DFT results

S at the Σ3 (112)[1-10] symmetric tilt grain boundary (coherent twin) in bcc Mo (1.37 solute atoms per nm²) was studied in DFT-r2SCAN (remark: this method missed its lab check), where its segregation energy at the most stable site, relative to the most stable site in bulk Mo (negative = bound) equals -0.66 eV.